compound & case & theory & remark & size of the quadrupole coupling C_Q of ¹⁷O (mean over the 5 sites where it's bonded to 2 In and 1 Zn) [MHz] & size of the quadrupole coupling C_Q of ¹⁷O (mean over the 3 sites where it's bonded to 3 In) [MHz] & size of the quadrupole coupling C_Q of ¹⁷O (mean over the 4 sites where it's bonded to 1 In and 1 Ga) [MHz] & size of the quadrupole coupling C_Q of ¹⁷O (mean over the 3 sites where it's bonded to 1 In, 1 Ga and 1 Zn) [MHz] \\
\hline
InGaZnO4 in a low-density amorphous state at 5.53 g/cm³ & hydroxyl's O at interstitial H (charge +1) & r2SCAN & such values missed their lab check; a learned potential made the glass; some sites aren't minima in HSE06; some sites include a lasting rearrangement of the glass & 5.20 & 5.46 & 6.64 & 5.44 \\